SnTe [No. 160] / hybrid DFT (HSE06) / calculated band-gap energy 0.34 eV [lab value: SnTe (phase not stated): band gap = 0.3 eV (4 K, approximate)]
Pb2MgMoO6 [No. 62] / r²SCAN+U / bulk elastic modulus 91 GPa
LiTi3N4 [No. 221] / DFT (r2SCAN) / shear modulus G 215 GPa / Young's modulus 511 GPa
ZnGe3Si4As2 [I-4m2] / hybrid DFT (HSE06) / calculated band-gap energy 0.70 eV
LiCaAg2SnBi [No. 115] / DFT (r2SCAN) / CIELAB a* − b* 30
Cr(IO3)(SeO3) [No. 143] / r²SCAN+U / average volume per atom 13.8 Å³/atom
GeN2S2O8F6 [No. 14] / rev-vdW-DF2 / density ρ 2.70 g/cc / energy above the lowest-energy combination of other phases -11 meV atom⁻¹
LiAl3GeSb2 [No. 156] / DFT (r2SCAN) / calculated Eg (direct) 1.61 eV
Li3MgNiO2F3 [No. 107] / DFT (r2SCAN) / max. atomic moment 1.59 μ_B / μ0M 0.00 T / energy of the lowest non-ferromagnetic order relative to the ferromagnetic state -128 meV per magnetic atom
KCaVO4 [P-1], temperature: 300 / Boltzmann equation in PET-OMat, on a structure that the potential relaxed and DFT didn't / average phonon broadening relative to mode frequency at room temperature from the BTE with a machine-learning force field 15.59 %
CsTe2O6 [No. 166] / DFT (r2SCAN) / clamped-ion permittivity ε∞ computed with the r2SCAN functional 5.84
CrZr6I12 [No. 148] / DFT (r2SCAN) / density ρ 5.18 g/cc / energy above the lowest-energy combination of other phases -19 meV atom⁻¹ / cohesive energy per atom 3.78 eV atom⁻¹
MnFeCoNiB4 [No. 6] / DFT (r2SCAN) / average volume per atom 8.0 Å³/atom
SrPb(BO3)2 [No. 148] / r²SCAN+rVV10 / average volume per atom 12.5 Å³/atom
Ta4Ga2C [No. 227] / DFT (r2SCAN) / net magnetization 0.00 μ_B/atom
MnGeO4 [No. 31], (010) face / DFT (r2SCAN) / VBM depth below vacuum 8.40 eV